[HISS] Ag2SeO4 (Fddd), (001) facet, 9.4 Å thin film (remark: doubtful: it includes the strain energy of another functional's geometry): specific surface energy = 0.33 J/m^2